Simulation summary

compound & space group & case & theory & remark & result \\
\hline
Sc$_2$ZrCo$_3$ & P4/mmm & - & r2SCAN meta-GGA & - & unit-cell edge length a 3.166 Å; unit-cell parameter c 9.509 Å; theoretical density 6.236 g cm⁻³; average distance from each atom to its closest neighbor 2.722 Å; average distance from Zr to its 8 nearest neighbors 2.718 Å \\
SrLa$_2$SnO$_6$ & P2$_1$/c & - & DFT-LDA & - & calculated band gap E$_g$ 1.87 eV \\
ordered In$_{0.5}$Ga$_{0.125}$Al$_{0.375}$P & Cm & neutral V$_{\mathrm{In}}$ (site 3 of 3), simulation box of 32 atoms & r2SCAN+rVV10 & - & calculated largest spacing between adjacent energy levels near the Fermi level 0.427 eV; calculated occupied-unoccupied gap 0.000 eV \\
TlGeSbBr$_6$ & P312 & neutral Li$_{\mathrm{i}}$, 27-atom supercell, referenced to the pure elements & DFT (PBEsol) & - & formation energy E$_f$ -0.95 eV \\
Ir$_2$NiGe$_4$ & - & (001) thin film, ~11 Å thick, indexed on the ordered crystal's axes, outermost Ir replaced by Pt & HISS & - & calculated band gap E$_g$ 0.00 eV \\
Mg$_3$RhAg$_2$ & P$\bar{3}$m1 & - & r2SCAN meta-GGA & - & unit-cell edge length a 4.547 Å; unit-cell parameter c 11.21 Å \\
Ca$_3$Sc$_2$HfAs$_6$(010) slab & C2/m & film 17.7 angstroms in thickness & r2SCAN meta-GGA & - & DOS within ~0.2 eV of E$_F$ 0.221 states/eV per atom \\
BaLa2Zn3 & P4/mmm & - & optPBE-vdW & - & calculated band gap E$_g$ 0.00 eV \\
TaRu$_5$Al$_4$ & P$\bar{1}$ & - & rev-vdW-DF2 & - & DOS within ~0.4 eV of E$_F$ 0.610 states/eV per atom \\
Ba$_2$Hf$_3$O$_8$(110) slab & C2/m & film 5.7 angstroms in thickness & r2SCAN meta-GGA & - & calculated smallest direct gap 4.003 eV \\
TiNb$_2$C$_2$(110) slab & C2/c & film 8.9 angstroms in thickness & r2SCAN meta-GGA & - & average distance from each atom to its closest neighbor 2.086 Å; z$_{max}$ − z$_{min}$ of the slab's atomic positions 7.593 Å; shortest nearest-neighbor distance 2.047 Å \\
ordered Cd$_{0.4}$Hg$_{0.6}$S$_{0.6}$Se$_{0.4}$(010) slab & Imm2 & film 8.5 angstroms in thickness & DFT-LDA & - & E$_{vac}$ − E$_{CBM}$ 4.83 eV \\
ordered Mg$_{0.125}$Zn$_{0.875}$O & C2 & neutral V$_{\mathrm{O}}$ (site 1 of 4), 32-atom supercell, referenced to the pure elements & DFT-LDA & doubtful: it includes the strain energy of another functional's geometry & formation energy E$_f$ 4.29 eV \\
AuSn5P4 & I4/mmm & (100) surface, 5.9 Å film & HSEsol & doubtful: the cells may differ in a second way, such as a distortion that only some of them made, so their differences needn't come from the stated change & electron work function 4.69 eV \\
Mo2VReTe8 & Pmm2 & Br substituting for Te (next to 2 Mo and 1 Re), 12.5% Br & rVV10 & - & DOS within ~0.4 eV of E$_F$ 0.491 states/eV per atom; spin polarization P close to the Fermi level -11.58 %; maximum local spin moment 0.734 μB \\
RuRhAl$_2$ & Fm$\bar{3}$m & - & DFT-LDA & - & DOS within ~0.2 eV of E$_F$ 0.304 states/eV per atom; average Fermi velocity 7.781 10⁵ m/s \\
KCuTe(11$\bar{2}$0) slab & P$\bar{6}$m2 & film 6.6 angstroms in thickness & HLE16 & - & VBM depth below vacuum 5.04 eV \\
Cu$_3$Si(0001) slab & P6$_3$/mmc & film 10.2 angstroms in thickness & BEEF-vdW & doubtful: it includes the strain energy of another functional's geometry & surface energy σ 1.02 J m⁻² \\
Hf3Zr6N & Cmc21 & - & HSE06 hybrid DFT & - & DOS within ~0.4 eV of E$_F$ 0.526 states/eV per atom \\
NbNi2 & I4/mmm & (001) surface, 11.7 Å film & HSE06 hybrid DFT & - & DOS within ~0.2 eV of E$_F$ 0.391 states/eV per atom \\
Ga$_2$Te$_5$ & Cmc2$_1$ & free-standing 2D crystal, 1L & DFT-LDA & - & electron band mass 0.22 m0 \\
ordered In$_{0.5}$Al$_{0.5}$S(110) slab & C2/m & film 10.1 angstroms in thickness & DFT (PBEsol) & - & surface energy σ 0.58 J m⁻² \\
Ti$_3$Nb$_2$ & I4/mmm & neutral V$_{\mathrm{Ti}}$ (next to 5 Nb and 5 Ti), supercell size: 25 atoms, chemical potential limit: Nb-rich & HSE06 hybrid DFT & doubtful: it includes the strain energy of another functional's geometry & formation energy E$_f$ 1.31 eV \\
ZrTa$_2$NbN$_4$ & P$\bar{6}$m2 & neutral H$_{\mathrm{i}}$, simulation box of 32 atoms & DFT (PBEsol) & - & DOS within ~0.4 eV of E$_F$ 0.242 states/eV per atom \\